{"compound": "rhombohedral La₂Pt₆InB", "space_group": "#166", "method": "DFT-r2SCAN", "mean Bader basin volume (La) [Å³]": 20.6, "mean Bader basin volume (Pt) [Å³]": 21.4, "mean Bader basin volume (In) [Å³]": 16.5, "mean Bader basin volume (B) [Å³]": 5.5}
{"compound": "cubic Sr₃ZnO", "space_group": "#221", "method": "r²SCAN+rVV10", "mean Bader basin volume (Sr) [Å³]": 22.2, "mean Bader basin volume (Zn) [Å³]": 51.8, "mean Bader basin volume (O) [Å³]": 17.0}
{"compound": "triclinic C₃₀H₁₈N₆", "space_group": "#2", "method": "r²SCAN+rVV10", "mean Bader basin volume (C) [Å³]": 9.9, "mean Bader basin volume (H) [Å³]": 6.2, "mean Bader basin volume (N) [Å³]": 19.9}
{"compound": "hexagonal Sr₃VN₃", "space_group": "#176", "method": "DFT-r2SCAN", "mean Bader basin volume (Sr) [Å³]": 19.8, "mean Bader basin volume (V) [Å³]": 15.4, "mean Bader basin volume (N) [Å³]": 21.0}